Calculated properties

- ordered CdSe<sub>0.25</sub>S<sub>0.75</sub> (Pmn2<sub>1</sub>): r²SCAN+rVV10 effective mass of holes in the a direction 1.0 m₀, hole effective mass along the b axis 1.1 m₀, hole effective mass along c 1.5 m₀
- C<sub>14</sub>H<sub>15</sub>N<sub>5</sub>S (P-1): r²SCAN+rVV10 hole effective mass m<sub>h</sub>* at 27° to the [01−1] axis 1.1 m₀, hole effective mass m<sub>h</sub>* at 5° to the [111] axis 2.7 m₀, hole effective mass m<sub>h</sub>* at 17° to the [10−1] axis 6.8 m₀
- KPbInCl6 (P-31c): r²SCAN+rVV10 valence-band hole effective mass within the ab plane 14 m₀, hole effective mass along c 18 m₀
- CsCdRuCl6 (C2): r²SCAN+rVV10 hole effective mass along c 6.2 m₀, hole effective mass along the b axis 26 m₀
- K<sub>3</sub>La<sub>2</sub>AcTe<sub>6</sub> (C2/m): r²SCAN+rVV10 effective mass of holes in the a direction 0.68 m₀, hole effective mass along the b axis 0.68 m₀, hole effective mass m<sub>h</sub>* normal to the (001) plane 2.3 m₀
- C<sub>2</sub>O<sub>2</sub>Cl<sub>2</sub> (Pbca): r²SCAN+rVV10 hole effective mass along c 7.3 m₀, hole effective mass along the b axis 8.2 m₀, effective mass of holes in the a direction 21 m₀
- BaCuCrS<sub>3</sub> (Cmcm): r2SCAN effective mass of holes in the a direction 0.42 m₀, hole effective mass along c 1.9 m₀, hole effective mass along the b axis 5.1 m₀
- NaLi<sub>2</sub>Nb<sub>3</sub>N<sub>6</sub> (C2/m): r2SCAN hole effective mass m<sub>h</sub>* at 18° to the [10−1] axis 3.8 m₀, effective mass of holes in the plane normal to that direction 0.33 m₀
- Mg2CdSeS2 (Cmc21): r²SCAN+rVV10 hole effective mass along c 2.1 m₀, hole effective mass along the b axis 2.3 m₀, effective mass of holes in the a direction 2.4 m₀
- C<sub>13</sub>H<sub>13</sub>ClN<sub>2</sub>O<sub>2</sub> (P2<sub>1</sub>): r²SCAN+rVV10 hole effective mass along the b axis 9.3 m₀, hole effective mass at 2 degrees from the crystallographic a direction 12 m₀
- Am3TaO6 (P21/c): r2SCAN m<sub>h</sub> at 10° to the (100) plane normal 14 m₀, hole effective mass along the b axis 21 m₀, hole effective mass m<sub>h</sub>* at 10° from [001] 28 m₀
- PuIClF (R3m): r²SCAN+rVV10 valence-band hole effective mass within the ab plane 14 m₀
- K2AgIrBr6 (R-3): r²SCAN+rVV10 valence-band hole effective mass within the ab plane 2.2 m₀, hole effective mass along c 2.5 m₀
- Ca<sub>3</sub>Hf<sub>3</sub>WN<sub>8</sub> (R-3m): r2SCAN valence-band hole effective mass within the ab plane 0.40 m₀, hole effective mass along c 2.1 m₀
- Cu<sub>3</sub>In<sub>3</sub>SiSe<sub>8</sub> (P-4): r²SCAN+rVV10 valence-band hole effective mass within the ab plane 0.76 m₀, hole effective mass along c 1.1 m₀
- HfGeO4 (I41/amd): r2SCAN valence-band hole effective mass within the ab plane 2.0 m₀, hole effective mass along c 5.7 m₀
- CsNbOBr4 (C2): r²SCAN+rVV10 hole effective mass m<sub>h</sub>* at 9° to the [101] axis 2.1 m₀, hole effective mass along the b axis 4.3 m₀, hole effective mass m<sub>h</sub>* at 17° to the [10−1] axis 5.1 m₀
- Ca<sub>2</sub>BiZnO<sub>5</sub> (Cmc2<sub>1</sub>): r2SCAN hole effective mass along c 4.8 m₀, effective mass of holes in the a direction 7.1 m₀, hole effective mass along the b axis 18 m₀
- Cs<sub>2</sub>KPuO<sub>5</sub> (Immm): r2SCAN hole effective mass along c 2.3 m₀, hole effective mass along the b axis 4.7 m₀, effective mass of holes in the a direction 5.2 m₀
- GaV<sub>2</sub>Cl<sub>6</sub> (C2/m): r²SCAN+U+rVV10 hole effective mass along the b axis 1.5 m₀, effective mass of holes in the a direction 46 m₀
- C13H9NOS (P21): r²SCAN+rVV10 hole effective mass along the b axis 3.2 m₀, effective mass of holes in the a direction 4.8 m₀, hole effective mass m<sub>h</sub>* normal to the (001) plane 21 m₀
- ZrSe<sub>2</sub> (zirconium diselenide) (P2<sub>1</sub>/m): r2SCAN hole effective mass m<sub>h</sub>* at 7° from [001] 0.22 m₀, m<sub>h</sub> at 7° to the (100) plane normal 0.97 m₀, hole effective mass along the b axis 1.1 m₀
- FeOsTe4 (P2/m): r2SCAN hole effective mass along the b axis 0.38 m₀, hole effective mass at 19 degrees from the crystallographic a direction 0.44 m₀, hole eff. mass (19° from ab-plane normal) 0.86 m₀
- Pa(SO<sub>4</sub>)<sub>2</sub>Br (P-3m1): r2SCAN valence-band hole effective mass within the ab plane 7.5 m₀, hole effective mass along c 40 m₀
- HgGe(PO<sub>4</sub>)<sub>2</sub> (C2/m): r2SCAN hole effective mass m<sub>h</sub>* at 6° to the [101] axis 1.0 m₀, hole effective mass along the b axis 1.4 m₀, hole effective mass m<sub>h</sub>* at 2° to the [10−1] axis 6.1 m₀
- NaAg<sub>5</sub>Cl<sub>12</sub> (P-1): r²SCAN+rVV10 hole effective mass m<sub>h</sub>* at 15° to the [111] axis 10 m₀, hole effective mass m<sub>h</sub>* at 12° to the [11−1] axis 19 m₀
- Li<sub>2</sub>ScIO<sub>6</sub> (R3): r2SCAN valence-band hole effective mass within the ab plane 6.1 m₀, hole effective mass along c 3.4 m₀
- CaB<sub>4</sub>O<sub>6</sub>F<sub>2</sub> (P-1): r2SCAN effective mass of holes in the [110] direction 5.0 m₀
- Fr<sub>2</sub>Mg<sub>3</sub>H<sub>8</sub> (C2/m): r2SCAN hole effective mass along the b axis 0.78 m₀, hole effective mass m<sub>h</sub>* at 22° to the [10−1] axis 2.4 m₀, hole effective mass m<sub>h</sub>* at 29° to the [101] axis 3.3 m₀
- Li<sub>4</sub>P<sub>2</sub>O<sub>7</sub> (lithium pyrophosphate) (P2<sub>1</sub>/c): r2SCAN hole effective mass m<sub>h</sub>* at 7° from [001] 8.6 m₀, m<sub>h</sub> at 7° to the (100) plane normal 30 m₀, hole effective mass along the b axis 39 m₀
- InIrBr<sub>6</sub> (C2): r²SCAN+rVV10 m<sub>h</sub> at 2° to the (100) plane normal 1.1 m₀, hole effective mass m<sub>h</sub>* at 2° from [001] 1.6 m₀, hole effective mass along the b axis 12 m₀
- Mg(NO<sub>3</sub>)<sub>2</sub> (magnesium nitrate) (P-3m1): r²SCAN+rVV10 valence-band hole effective mass within the ab plane 1.6 m₀, hole effective mass along c 9.5 m₀